Computed values

BaHf6N8(0001) (P-31m)
functional: r²SCAN
remark: may be polar
surface energy γ: 1.00 J m⁻²

ordered MnNi2In0.5Ga0.5(113) (P4/mmm)
functional: r²SCAN
surface energy γ: 1.74 J m⁻²